Calculated properties

Na3In(PO4)2 (space group C2/m, No. 12), (100) surface plane, outermost layer a half-occupied layer of O, subsurface Na by DFT (r2SCAN) => surface energy σ 0.8 J/m^2
CeCo3B2 (space group P6/mmm, No. 191), (10-11) surface plane, outermost layer a half-occupied layer of Co, subsurface B by DFT (r2SCAN) => surface energy σ 2.1 J/m^2
Sc4RuPt3 (space group P4/mmm, No. 123), (104) surface plane, outermost layer Sc4RuPt3, subsurface Sc4RuPt3 by DFT (r2SCAN) => surface energy σ 1.5 J/m^2
BiCuPdS3 (space group P212121, No. 19), (010) surface plane, outermost layer BiCuPdS3, subsurface BiCuPdS3, pattern: 2 of 2 that end so by DFT (r2SCAN) => surface energy σ 0.7 J/m^2
yttrium orthoscandate (space group Pnma, No. 62), (001) surface plane, outermost layer 2 O, subsurface O by DFT (r2SCAN) => surface energy σ 1.5 J/m^2
AgCd2GaSe4 (space group I-42m), (001) surface, ending in half a plane of Cd over 2 Se by r²SCAN+rVV10 => surface energy σ 0.6 J/m^2
HfRh3B (space group Pm-3m, No. 221), (110) surface plane, outermost layer a half-occupied layer of Rh, subsurface HfRhB by DFT (r2SCAN) => surface energy σ 2.4 J/m^2
Ba2MnZn2As2O2 (space group I4/mmm, No. 139), (103) surface plane, outermost layer a half-occupied layer of MnO, subsurface Ba by DFT (r2SCAN) => surface energy σ 0.7 J/m^2
BaZnS2 (space group Pnma, No. 62), (101) surface plane, outermost layer Ba, subsurface Zn by r²SCAN+rVV10 => surface energy σ 0.6 J/m^2
La2Ag3Ga (space group Pmm2), (010) surface, ending in half a plane of LaAg2 over LaAgGa by DFT (r2SCAN) => surface energy σ 1.2 J/m^2
diantimony pentoxide (space group C2/c, No. 15), (20-1) surface plane, outermost layer O (out of 3 O), subsurface a half-occupied layer of Sb, O, 2 O (out of 3 O) and O by DFT (r2SCAN) (remark: The electron affinity lies outside the usual range, so it may be wrong) => surface energy σ 1.3 J/m^2
LaP7 (space group P21/c), (001) surface, ending in P over P, P and P by DFT (r2SCAN) => surface energy σ 0.7 J/m^2
Ga2AlVO6 (space group C2/c), (001) surface, ending in O over 2 O by r²SCAN+U => surface energy σ 1.6 J/m^2
calcite-type vanadium(III) borate, (01-18) surface plane, outermost layer O, subsurface VBO by r²SCAN+U => surface energy σ 1.4 J/m^2
Ba(AsF6)(BF4) (space group Pnma, No. 62), (100) surface plane, outermost layer 3 F, subsurface F, As and 3 F by DFT (r2SCAN) => surface energy σ 0.3 J/m^2
ordered Sn0.125Ge0.875Te (space group R3m, No. 160), (11-20) surface plane, outermost layer a half-occupied layer of Ge4Te4, subsurface SnGe3Te4 by r²SCAN+rVV10 => surface energy σ 0.5 J/m^2
CrO3 (space group Ama2), (100) surface, ending in half a plane of CrO2 over O by r²SCAN+rVV10 => surface energy σ 0.3 J/m^2
caesium chromate (space group Pnma, No. 62), (100) surface plane, outermost layer Cs, subsurface O by DFT (r2SCAN) => surface energy σ 0.3 J/m^2
L21 Co2TaAl, (110) surface plane, outermost layer Co2TaAl, subsurface Co2TaAl by DFT (r2SCAN) => surface energy σ 2.8 J/m^2
milotaite (PdSbSe), (110) surface plane, outermost layer Se, subsurface Pd2SbSe by DFT (r2SCAN) => surface energy σ 0.8 J/m^2
monoclinic lithium manganese sulfate, (010) surface plane, outermost layer O (out of LiO2), subsurface SO, LiO (out of LiO2) and O by r²SCAN+U => surface energy σ 0.8 J/m^2
Cs4PbO4 (space group P21/c, No. 14), (001) surface plane, outermost layer 2 Cs, subsurface O by r²SCAN+rVV10 => surface energy σ 0.3 J/m^2
HgP2 (space group P63/mmc, No. 194), (0001) surface plane, outermost layer a half-occupied layer of Hg, subsurface P by r²SCAN+rVV10 => surface energy σ 0.5 J/m^2
magnesium chromate(VI) (space group Cmcm, No. 63), (011) surface plane, outermost layer 4 O, subsurface Cr by DFT (r2SCAN) => surface energy σ 0.6 J/m^2